Computed values

Ag3P11 (Cm) by DFT (r2SCAN) => formation energy -0.1 eV/atom
Mn5Ge3 (P63/mcm) by DFT (r2SCAN) => formation energy -0.2 eV/atom
ZnW2O6 (Pmn21) by r²SCAN+U => formation energy -1.9 eV/atom
KIrO3 (Pm-3m) by DFT (r2SCAN) => formation energy -1.1 eV/atom
Co5Sn7 (I4mm) by DFT (r2SCAN) => formation energy 0.1 eV/atom
Tl2SnSb2Se6 (P-3) by r²SCAN+rVV10 => formation energy -0.4 eV/atom
BaMg2Se3 (Immm) by r²SCAN+rVV10 => formation energy -1.8 eV/atom
CdAu2SiSeS3 (Cm) by hybrid DFT (HSE06) => formation energy -0.4 eV/atom
Rb3ScF6 (Fm-3m) by r²SCAN+rVV10 => formation energy -3.6 eV/atom
Sb4S5Cl2 (Pnma) by r²SCAN+rVV10 => formation energy -0.5 eV/atom
Nb3SiC (Cmcm) by DFT (r2SCAN) => formation energy -0.7 eV/atom
Mn6ZnGeN2 (P4/mmm), NSP calculation by DFT (r2SCAN) => formation energy 0.1 eV/atom
β-HfMo2O8 by DFT (r2SCAN) => formation energy -2.5 eV/atom
HfAs2 (Pnma) by DFT (r2SCAN) => formation energy -0.9 eV/atom
SrMn4O8 (P21/c) by DFT (r2SCAN) => formation energy -2.3 eV/atom
V8MoTc2 (C2/m) by DFT (r2SCAN) => formation energy -0.2 eV/atom
LuZnFeO4 (R3m) by hybrid DFT (HSE06) => formation energy -2.4 eV/atom
cryolite-type Na3YCl6 by DFT (r2SCAN) => formation energy -2.3 eV/atom
Cs3NaPb4 (Cmcm) by HSEsol => formation energy -0.3 eV/atom
CuInSe2 (Pna21), NSP calculation by DFT (r2SCAN) => formation energy -0.6 eV/atom [experimental value: CuInSe2 (I-42d): formation enthalpy -200 kJ/mol, or -0.52 eV/atom]
CuGaSnS4 (I-4) by DFT (r2SCAN) => formation energy -0.6 eV/atom
Hf2TiO6 (P42/mnm) by DFT (r2SCAN) => formation energy -3.6 eV/atom
MnSb2F12 (P-1) by r²SCAN+rVV10 => formation energy -2.6 eV/atom
Zr2AlSb3 (P-4m2) by vdW-DF-cx => formation energy -0.6 eV/atom